Calculated properties

Crystal	Space group	Functional	R at λ = 450 nm [%]	R at λ = 550 nm [%]	R at λ = 633 nm [%]	R at λ = 650 nm [%]
Au2TaAl	P4mm	r2SCAN meta-GGA	53	56	55	54
LaAuSi2	Cmcm	r2SCAN meta-GGA	54	54	52	53
hexagonal Au2Mg3PdSc3	P-62m	r2SCAN meta-GGA	51	59	63	64
orthorhombic Ca2Ga4La	Immm	r2SCAN meta-GGA	49	47	49	50
Pd4PtBi	C2/m	r2SCAN meta-GGA	60	65	66	66
ZrTiMoRh	P4mm	r2SCAN meta-GGA	52	60	59	59
orthorhombic Ba2Bi3Pt	Fmmm	r2SCAN+rVV10	44	47	43	41
cubic Br6NiRb2	Fm-3m	r2SCAN+U+rVV10	16	14	6	6
orthorhombic PtSr4Zn3	Pmm2	r2SCAN meta-GGA	48	60	62	62
rhombohedral Au3Ba4	R-3m	r2SCAN meta-GGA	37	35	60	60
tetragonal RuSi3Y	I4mm	r2SCAN meta-GGA	54	54	56	56
YGa3	R-3m	r2SCAN meta-GGA	67	68	70	70
orthorhombic Ir6Y5Zr	Immm	r2SCAN meta-GGA	34	46	59	61
orthorhombic BiIrMg2O8	Cmmm	r2SCAN meta-GGA	22	39	41	40
monoclinic NiSe2TeY4	P2/m	r2SCAN+rVV10	29	27	33	33
tetragonal Ge2Ho2In	P4/mbm	r2SCAN meta-GGA	53	50	59	59